cubic cobalt disilicide (Fm-3m, no. 225), substrate-free layer, 1.84 nm thick, parallel to the (111) plane, atomic layers: 18, termination: Si on Co (both surfaces), as-cut outer layer spacing: 0.77 Å, adsorbate: F (ordered, top surface), coverage: 8.2 atoms/nm² by PBEsol on rescaled r²SCAN geometries (remark: this method missed its lab check on elements' work functions; partly reconstructed from the ideal cut) -> work function (mean of the top and bottom faces) 5.91 eV
Hf₀.₅Zr₀.₅O₂ (polar orthorhombic Pca2₁) doped with Ga on 6.25% of the cation sublattice and charge-balanced by vacancies on 1.56% of O sites, (111) epitaxial film, biaxial strain of -1%, alloy modelled by one Hf₁₅Zr₁₅Ga₂O₆₃ SQS, spatially uniform switching via a tetragonal structure by r²SCAN (remark: not checked against measurements; the tetragonal structure is distorted) -> switching barrier 39.1 meV per formula unit, energy of the reversed state relative to the start, with the dopants left in place 32.4 meV per formula unit, spontaneous polarization (half the charge switched along c) 42.8 μC/cm²
gallium nitride, Cu-on-Ga substitution, charge +1, spin 3/2, about C3v symmetry, nucleus: Ga with 4 N at 1.94 to 1.96 Å, 5.2 Å from the atom with the most spin by r²SCAN on HSE06 geometries (remark: the isotropic part lacks core polarization; in a test radical the isotropic part was over 25% off the all-electron value) -> isotropic ⁶⁹Ga hyperfine coupling a -4.16 MHz, axial ⁶⁹Ga hyperfine coupling b (A∥ = a + 2b) -0.08 MHz
amorphous HfO2 on amorphous InGa3Zn2O8, In atom (bonded to 3 O at 2.04 to 2.13 Å and 1 N at 2.31 Å; bonded to the added N; 5.9 Å into the amorphous InGa3Zn2O8 from the interface) at an O vacancy with added N (charge +1; 6.7 Å into the amorphous InGa3Zn2O8 from the interface) in a stack by HSE (remark: one small model of the interface; includes a wider rearrangement of the stack) -> intrinsic-atomic-orbital (IAO) charge of In (ground state) 1.20 e
the reaction Al(CH3CH(CH2)CH3)F2* → AlF2* + CH3CH(CH2)CH3* on Al/Ni-terminated NiAl(110) by optB88-vdW//rev-vdW-DF2 (remark: the same calculation in rev-vdW-DF2 missed its lab check) -> activation barrier from the adsorbed reactant 0.90 eV, energy of the transition state relative to the gas-phase reactant -1.11 eV
Rh(111) whose terrace holds 9.1 F atoms per nm², etch step *RhF3 + *F → RhF4(g) (the Rh is an adatom, and takes F from the terrace), 0.99 nm^2 surface supercell by r²SCAN+rVV10 (remark: not checked against measurements; its electronic state is in doubt; r2SCAN+rVV10's magnetism here may be an artefact) -> reaction energy (to the adsorbed products, before desorption) -0.78 eV
gas-phase reaction CoCp(C2Me2)(CO) → CoCp(CO) + butyne, C2Me2: 2-butyne, butyne: 2-butyne by a collision-limit estimate on PBE0-D3(BJ) (remark: not checked against measurements) -> log10 of an upper bound on the high-pressure rate constant in s⁻¹ (200 °C) 10.9, log10 of an upper bound on the high-pressure rate constant in s⁻¹ (300 °C) 12.4
silicon, Si self-interstitial, global-minimum configuration found for each charge state by r²SCAN -> lowest principal value of the elastic dipole (positive if it expands the crystal) (charge 0) 2.4 eV, middle principal value of the elastic dipole (positive if it expands the crystal) (charge 0) 5.7 eV, highest principal value of the elastic dipole (positive if it expands the crystal) (charge 0) 14.0 eV